DFT results

r²SCAN+rVV10 predicts that ZnBeTe2 [I-42d, no. 122] has a bulk modulus K of 56 GPa.

r²SCAN gives FePd6Cu [Fm-3m, no. 225] a volume of 14.3 Å3/atom.

r²SCAN predicts that the (0001) surface of copper(II) selenide [P-3m1, no. 164] (slab: large) has a r²SCAN adsorption energy of COOH of 0.05 eV, a r²SCAN adsorption energy of HCOO of -0.30 eV and an adsorption energy of COOH relative to that of HCOO at the r²SCAN level of 0.35 eV.

a learned potential, on slabs that it relaxed and DFT didn't gives Ti5Ga4 [P63/mcm] (face: (0 0 1)) an area-weighted surface energy of the Wulff shape (MLIP-relaxed slabs, no DFT relaxation) of 2.00 J/m^2, an area fraction of the dominant facet family in the Wulff shape (MLIP-relaxed slabs, no DFT relaxation) of 33 %, a flatness of the Wulff polyhedron based on surface slabs relaxed only with a machine-learned force field of 1.05, an elongation of the Wulff polyhedron based on surface slabs relaxed by a machine-learned force field instead of DFT of 1, an ECS sphericity from MLFF-relaxed slabs without DFT relaxation of 0.97 and a proportion of the equilibrium habit covered by {001} faces, based on MLP-relaxed slabs without DFT re-relaxation of 0.00 %.

r²SCAN gives CsZr2As3 [R-3m] a shear modulus μ of 28 GPa and an E-modulus of 73 GPa.

a learned potential, on a structure that the potential relaxed and DFT didn't gives Ca3Nd2Ge5 [Cmcm, no. 63] a volume after relaxation with a machine-learning interatomic potential instead of DFT of 24.38 Å3/atom, a ΔE_f with both energy and relaxation from an ML potential instead of DFT of -0.745 eV per atom and a MLIP energy above competing phases (MLIP-relaxed structure, no DFT relaxation) of 24 meV per atom.

r²SCAN gives the (1-10) surface of Zr15GeO32 [P1, no. 1] a specific surface energy of 1.29 J/m^2.

HSE06 gives Ca3Sn2Se5 [I4/mmm] a calculated band gap of 0.41 eV.

r²SCAN+U gives FeSbO3 [P2_1/c, no. 14] a bulk modulus K of 52 GPa.

r²SCAN+rVV10 gives K2In(HF2)S2 [C2221] a ρ of 3.22 g/cm^3, an E_hull (compound itself excluded from the hull) of 9 meV per atom and an atomization energy per atom of 3.65 eV per atom.

r²SCAN predicts that the (1-10) surface of Zn4GaAl5Se12 [P1, no. 1] has a specific surface energy of 0.44 J/m^2.

r²SCAN gives Sr5Ga6O14 [P2_1/c, no. 14] a magnetic moment per atom of 0.00 Bohr magnetons per atom.

DD-RSH-CAM with spin-orbit coupling gives chalcopyrite cadmium silicon arsenide a calculated difference between the lowest direct and fundamental band gaps (E_dir − E_g) in DD-RSH-CAM of 0.00 eV.

PBEsol gives Cr3Si5B [Cmcm, no. 63] a shear modulus μ of 176 GPa and an E-modulus of 417 GPa.

r²SCAN gives SiC4H12 [I-43m] a ρ of 0.76 g/cm^3 and an atomization energy per atom of 3.94 eV per atom.

r²SCAN predicts that the (331) surface of zinc-blende BP [F-43m] (remark: may be polar) has a specific surface energy of 2.42 J/m^2.

r²SCAN predicts that Ta21O25 [Cmmm, no. 65] has a volume of 13.8 Å3/atom.

r²SCAN gives the (101) surface of Ga4SnGeS2 [I-4] a specific surface energy of 0.63 J/m^2.

r²SCAN gives Rh3Bi2Te [Cmcm, no. 63] a calculated band gap of 0.00 eV.

HSE06+D3 gives Cs3BaSiAsS3 [P1] a magnetic moment per atom of 0.00 Bohr magnetons per atom.

r²SCAN predicts that Ba4Cu3O6(O2) [Cmcm, no. 63] has a ρ of 5.81 g/cm^3, an E_hull (compound itself excluded from the hull) of 50 meV per atom and an atomization energy per atom of 4.73 eV per atom.

RPBE predicts that the (101) surface of LuCoSi [Pnma] has an oxygen adsorption energy calculated with the RPBE functional of -1.81 eV, a ΔE_ads(NH2) at the RPBE level of -0.96 eV and a ΔE(*O) − ΔE(*NH2) (GGA-RPBE) of -0.85 eV.

r²SCAN+rVV10 gives La4Ir3 [I-43d, no. 220] (face: (1 0 0)) an average surface energy of the equilibrium crystal shape of 1.16 J/m^2, a particle flatness (Wulff model) of 1, an elongation ratio of the Wulff shape of 1, a sphericity of the Wulff shape of 0.97, a 5 nm particle formation energy of -0.494 eV per atom and a relative area of the {100} form in the equilibrium morphology of 16 %.

r²SCAN predicts that dititanium carbide [P6_3mc, no. 186] (spin-unpolarized) has a calculated band gap of 0.00 eV.